DFT results

Si3TeS2 (space group P3m1) was studied in vdW-DF3-opt2, where its magnetic moment equals 0.0 μB/atom.

Within DFT (r2SCAN), orthorhombic MnNiSi is found to have a calculated band gap of 0.0 eV.

A (013)-oriented surface of intermetallic Ca2Ni2Cu (space group #71) (non-spin-polarized) was studied in DFT (r2SCAN), where its work function equals 3.2 eV.

Within r2SCAN+rVV10, neutral v_In in AgInSeS (space group #24) is found to have a change of the net moment by a vacancy of 0.00 μB.

Within DFT (r2SCAN), Mn2Fe3Ge (manganese iron germanide) (space group #141) is found to have a formation energy of 0.0 eV/atom.

Within r2SCAN+rVV10, La3AlO (lanthanum aluminum oxide) (space group #221) is found to have a density of 6.04 g/cm³, an energy above competing phases of -34 meV/atom, a cohesive energy of 5.34 eV/atom and a states at Fermi level of 0.48 per eV per atom.

YZr2N3 (yttrium zirconium nitride) (space group #139) was studied in DFT (LDA), where its formation energy equals -2.1 eV/atom.

Within r2SCAN, against HSE06's band edges, v_S in Cu2ZnSiTe2S2 (space group #5) is found to have a defect's acceptor level, above the valence-band top of 1.09 eV and a defect's deepest level, from the nearer band edge of 0.69 eV.

A (11-22)-oriented surface of intermetallic YMg3Ga2 (space group #189) (slab: large) was studied in RPBE, where its adsorption energy of Cl by RPBE equals -2.643 eV.

A (102)-oriented surface of LaZnSbO (space group #129) was studied in DFT (r2SCAN) (remark: on (102), next to La and O), where its barrier to splitting adsorbed H2 in r2SCAN equals 0.75 eV, its barrier to splitting gaseous H2 in r2SCAN equals 0.67 eV, its energy of H2's fragments side by side in r2SCAN equals 0.55 eV and its transition-state energy for splitting H2 in r2SCAN equals 0.67 eV.

The (102) surface of Sc2AgAl (space group P4/mmm) was studied in DFT (r2SCAN), where its surface energy equals 1.3 J/m2.

Within DFT (r2SCAN), CdSiP2 (cadmium silicon phosphide) (space group #115) is found to have a magnetic moment of 0.0 μB/atom.

A neutral Ti vacancy in CeTi2O6 (space group C2/c) was studied in DFT (r2SCAN), where its change of the net moment by a vacancy equals 0.00 μB.

Within r2SCAN, Reuss's bound at 300 K, Nb3Si2 (niobium silicide) (space group #127) is found to have a Reuss bulk modulus at 300 K by r2SCAN of 196.2 GPa.

Pt2InSe3 (platinum indium selenide) (space group #164) was studied in r2SCAN+rVV10, where its density equals 9.73 g/cm³, its energy above competing phases equals 8 meV/atom, its cohesive energy equals 4.34 eV/atom and its states at Fermi level equals 0.26 per eV per atom.

Within r2SCAN+rVV10, C5H9ON (space group #14) is found to have a depth of the self-trapped hole's level of 3.54 eV and a hole self-trapping energy of 0.375 eV.

Within DFT (r2SCAN), Hf5C4O (space group #12) is found to have a formation energy of -1.5 eV/atom.

A (311)-oriented surface of InTe (indium monotelluride) (space group #225) was studied in r2SCAN+rVV10, where its work function equals 4.5 eV.

Within the study of doping limits (r2SCAN+rVV10, against HSE06's band edges), MgGa2Se4 (magnesium gallium selenide) (space group #166) is found to have a n-type doping limit below the conduction-band bottom of 0.031 eV and a p-type doping limit above the valence-band top of 0.24 eV.

LiNiSbO4 (space group #74) was studied in r2SCAN+U, where its density equals 5.33 g/cm³ and its energy above competing phases equals 6 meV/atom.

Within DFT (r2SCAN), intermetallic Ta3MnPt12 (space group #229) is found to have a density of 19.68 g/cm³, an energy above competing phases of 41 meV/atom, a cohesive energy of 6.64 eV/atom and a states at Fermi level of 0.37 per eV per atom.

ScSiO (space group #129) was studied in DFT (r2SCAN), where its formation energy equals -2.2 eV/atom.

HgGaSbTe (space group #160) was studied in derived from HSE06, and from the study of doping limits (r2SCAN, against HSE06's band edges), where its span between the two doping limits equals 0.37 eV.

SrPb2Cl6 (strontium lead chloride) (space group #62) was studied in DFT (r2SCAN), where its formation energy equals -1.9 eV/atom.